Simulation summary

## monoclinic CsH2AsO4 (space group P21/m, no. 11), -0.5% uniaxial strain along [100]
HSE06@PBE results
calculated band gap: 5.71 eV

## rhombohedral YAlS3 (space group R-3c, no. 167), at 2.5 GPa
PW91 results
enthalpy relative to the Pm-3m structure: -347.5 meV/atom

## orthorhombic IrCo4Al7 (space group Pmmm, no. 47), -1% biaxial strain in the (001) plane
PET-OMat-S (machine-learned potential) results
volume: 14.7 Å³/atom

## orthorhombic ordered Mg0.25Cd0.75Se (space group Amm2, no. 38), on the lattice of MgCd3S4
WC results
electron effective mass: 0.11 m_e

## hexagonal NbP (space group P63/mmc, no. 194)
r²SCAN results
density: 6.340 g/cm³
mean distance to the nearest neighbour: 2.509 Å
lattice constant a: 3.520 Å
lattice constant c: 12.09 Å
mean distance from the P site to its 6 nearest neighbours: 2.534 Å
expt.: NbP (tetragonal, I41md): density = 6.5 g/cm³ (298 K)

## orthorhombic CoFe2 (space group Fmmm, no. 69)
GGA-PBE results
volume: 11.5 Å³/atom

## SrV2P4O14 (space group P-1), -1.5% uniaxial strain along [010]
GGA-PBEsol results
volume: 12.2 Å³/atom

## orthorhombic YInGaN3 (space group Imm2, no. 44)
GGA-PBE results
electron effective mass: 0.08 m_e

## tetragonal CaOsO2Se (space group P4/mmm, no. 123), at 12 GPa
GGA-PBE results
change in volume: -10.20 %

## trigonal CaMg2Bi2 (space group P-3m1, no. 164), -3% uniaxial strain along [11-20]
GLLB-SC results
calculated band gap: 1.44 eV

## scheelite CaWO4
HSE06@PBE results
calculated band gap: 5.84 eV

## tetragonal TiTaC2 (space group P4/mmm, no. 123)
GGA-PBEsol results
formation energy: -0.86 eV/atom

## SiGe (space group R3m), +0.8% biaxial strain in the (0001) plane
GFN1-xTB (tight binding) results
energy relative to the unstrained cell: 1.397 meV/atom
mean in-plane stress, positive in tension: 1.206 GPa

## orthorhombic W2MoO9 (space group Cmmm, no. 65), -1.5% biaxial strain in the (010) plane
GGA-PBEsol results
longest distance from O to its first shell of neighbours: 1.908 Å
strain normal to the (010) plane: 0.490 %

## SiPSe3 (space group P21/c)
PET-OMAD-S (machine-learned potential) results
lowest optical phonon at the zone centre (negative if imaginary): 45.72 cm⁻¹

## trigonal HfSSe (space group P3m1, no. 156), -2.4% biaxial strain in the (0001) plane
rev-vdW-DF2 results
lowest optical phonon at the zone centre (negative if imaginary): 105.0 cm⁻¹

## ordered Sn0.5Ge0.5Se, free-standing 2D crystal, +0.8% uniaxial strain in its plane, at right angles to a shortest lattice vector
HSE results
remark: doubtful: the k-points may have missed a band edge, or a crossing of bands
calculated band gap: 1.27 eV

## hexagonal WAsBr (space group P63mc, no. 186)
HSE results
calculated band gap: 1.08 eV

## orthorhombic Cu3PSb (space group Pmm2, no. 25)
GGA-PBEsol results
density: 6.933 g/cm³
mean distance to the nearest neighbour: 2.374 Å
lattice constant a: 3.087 Å
lattice constant b: 3.884 Å
lattice constant c: 6.859 Å
mean distance from the Cu site to its first shell of neighbours: 2.507 Å

## trigonal Ge2As2Te5 (space group P-3m1, no. 164)
rev-vdW-DF2 results
calculated band gap: 0.32 eV

## monoclinic CoAgAl5 (space group Cm, no. 8)
GGA-PBEsol results
density of states within about 0.2 eV of the Fermi level: 0.445 states/eV per atom

## Au2Sb (space group P4/nmm)
GGA-PBE results
volume: 21.5 Å³/atom

## cubic Al4AsN3 (space group P-43m, no. 215)
GGA-PBE results
bulk modulus: 140 GPa

## rock-salt GaN (space group Fm-3m)
GGA-PBE results
density: 7.149 g/cm³
mean distance to the nearest neighbour: 2.134 Å
lattice constant a: 4.269 Å
mean distance from the Ga site to its 6 nearest neighbours: 2.134 Å
expt.: GaN (wurtzite, P63mc): density = 6.1 g/cm³ (300 K)